DFT results

BaAlF5 (space group P212121) by r2SCAN -> root-mean-square displacement of Ba along one axis at 298 K 0.092 Å, root-mean-square displacement of Al along one axis at 298 K 0.083 Å, root-mean-square displacement of F along one axis at 298 K 0.111 Å
pyrite-type nickel disulphide by r2SCAN -> average linear thermal expansion coefficient at 1000 K 12.5 ppm/K, average linear thermal expansion coefficient at 1300 K 12.6 ppm/K
CuOsCl6 (space group C2/m) by r2SCAN+rVV10 -> Cu-projected ⟨ωph⟩ 155 1/cm, Os-projected ⟨ωph⟩ 138 1/cm, Cl-projected ⟨ωph⟩ 199 1/cm
Tl₂(C₂H₂O₄)(C₂O₄) (space group P2₁/c, no. 14) by r2SCAN+rVV10 -> distance to the convex hull 81 meV per atom, cohesive energy Ec 5.06 eV/atom, calculated density 4.96 g/cm^3, formation energy E_f calculated with spin–orbit coupling (SOC) -1.101 eV/atom
Li₂B₆O₉F₂ (space group Cc, no. 9) by r2SCAN -> elastic constant C44 18.1 GPa, elastic constant C55 19.5 GPa, elastic constant C66 36.3 GPa, elastic constant C15 12.0 GPa, elastic constant C25 13.3 GPa, elastic constant C35 23.0 GPa
CaV₄O₉ (space group P4/n, no. 85), 600 K by r2SCAN+U -> median MFP of heat-carrying phonons 20 nm, median phonon group velocity (heat-carrying modes) 3.2 km/s, median relaxation time τ of the heat carriers 4.8 ps
titanium carbosilicide (space group P6₃/mmc, no. 194) by r2SCAN -> root-mean-square displacement of Ti along one axis at 298 K 0.053 Å, root-mean-square displacement of Si along one axis at 298 K 0.096 Å, root-mean-square displacement of C along one axis at 298 K 0.059 Å
AuIrS2 (space group R-3m) by r2SCAN -> ε_inf 10.8, ε_ion 0.29, n 3.29, Δn 0.137, normal-incidence reflectance below the band gap 0.285, electronic polarisability 14.1 Å³ per formula unit
lithium aluminum diselenide (space group Pna2₁, no. 33) by r2SCAN (remark: signs depend on the cell's orientation) -> electronic contribution to the electro-optic coefficient r42 0.62 pm/V, electronic contribution to the electro-optic coefficient r51 0.67 pm/V, electronic contribution to the electro-optic coefficient r23 0.64 pm/V, electronic contribution to the electro-optic coefficient r13 0.67 pm/V, electronic contribution to the electro-optic coefficient r33 -1.05 pm/V
Ba₂NiFe₁₀Sn₂O₂₂ (space group P3̄m1, no. 164) by r2SCAN+U -> root-mean-square displacement of Ba along one axis at 0 K 0.038 Å, root-mean-square displacement of Ni along one axis at 0 K 0.038 Å, root-mean-square displacement of Fe along one axis at 0 K 0.038 Å, root-mean-square displacement of Sn along one axis at 0 K 0.030 Å, root-mean-square displacement of O along one axis at 0 K 0.055 Å
Cu2MgSiTeSe3 (space group Cm), holes by HSE06 + SOC -> thermopower at 900 K for a doping level of 1e+18 cm⁻³ 704 μV K⁻¹, thermopower at 900 K for a doping level of 1e+19 cm⁻³ 506 μV K⁻¹, thermopower at 900 K for a doping level of 1e+20 cm⁻³ 317 μV K⁻¹, thermopower at 900 K for a doping level of 1e+21 cm⁻³ 153 μV K⁻¹
SeS (space group P1), electrons by HSE06 + SOC -> thermopower at 900 K for a doping level of 1e+18 cm⁻³ -734 μV K⁻¹, thermopower at 900 K for a doping level of 1e+19 cm⁻³ -537 μV K⁻¹, thermopower at 900 K for a doping level of 1e+20 cm⁻³ -342 μV K⁻¹, thermopower at 900 K for a doping level of 1e+21 cm⁻³ -170 μV K⁻¹
α-PbO (space group P4/nmm), electrons by HSE06 + SOC -> maximum PF/τ at room temperature 4.8 ×10¹⁰ W/(m K² s), maximum PF/τ at 600 K 13 ×10¹⁰ W/(m K² s), maximum PF/τ at 900 K 24 ×10¹⁰ W/(m K² s)
BaSnF4 (space group P4/nmm), holes by r2SCAN + SOC -> thermopower at room temperature for a doping level of 1e+18 cm⁻³ 736 μV K⁻¹, thermopower at room temperature for a doping level of 1e+19 cm⁻³ 538 μV K⁻¹, thermopower at room temperature for a doping level of 1e+20 cm⁻³ 340 μV K⁻¹, thermopower at room temperature for a doping level of 1e+21 cm⁻³ 147 μV K⁻¹
CsSmCdTe3 (space group Cmcm) by r2SCAN and r2SCAN+rVV10 -> highest polar LO phonon frequency 170 1/cm
Sr₂PtScO₆ (space group C2/m, no. 12) by r2SCAN (remark: has imaginary modes) -> largest imaginary phonon frequency -46 1/cm